Calculated properties

Within r²SCAN+rVV10, ThSiTe [Imm2] is found to have a calculated density of 8.05 g/cm3, a crystal binding energy relative to isolated atoms of 5.64 eV per atom and a density of states at the Fermi level of 0.05 per eV per atom. Experimentally, ThSiTe (tetragonal) has a density of 8.07 g/cm³ (powder, calculated from X-ray cell).
CuRhSnS₄ [Imma] was studied in hybrid DFT (HSE06), where its calculated minimum direct energy gap equals 1.60 eV.
the CsAc₂Te₃ (0001) surface [P3̄m1] was studied in DFT (r2SCAN), where its surface energy equals 0.32 J/m².
YGaBr [P3̄m1] was studied in r²SCAN+rVV10, where its sliding energy barrier equals 1.32 meV/Å².